First-principles data

Within r2SCAN, tetragonal LaRhAl4Si2 (space group P4/mmm, no. 123) is found to have a N(E) within ~0.4 eV of E_F of 0.284 states/eV per atom.
Within PBEsol, the point defect Cu_Nb^× in tetragonal NbPd6Cu (space group P4/mmm, no. 123) (supercell size: 32 atoms) is found to have a N(E) within ~0.4 eV of E_F of 0.894 states/eV per atom.
The (110) surface of Ti3Pt5 (space group P4/mmm) (7.0 Å film) was studied in PBEsol, where its calculated E_g equals 0.00 eV.
Within HISS, TiIrCoGe (space group I-4m2) is found to have a calculated E_g of 0.00 eV.
The point defect Mo_In in chalcopyrite silver indium diselenide (space group I-42d, no. 122) (substitution level 1/8) was studied in r2SCAN, where its substitutional energy equals 2.33 eV.
Within MVS, the (100) facet of tetragonal In2GaP2As (space group I-4m2, no. 119) (4.1 Å slab) is found to have an electron affinity χ of 3.56 eV.
tetragonal Zr3Au (space group P4/mmm, no. 123) was studied in r2SCAN, where its N(E) within ~0.4 eV of E_F equals 0.791 states/eV per atom.
Within HSE06, the point defect Ga_Al in rhombohedral Mg3Zn8Al (space group R3m, no. 160) (substitution level 1/4) (remark: doubtful: it includes the strain energy of another functional's geometry) is found to have a substitutional energy of -0.11 eV.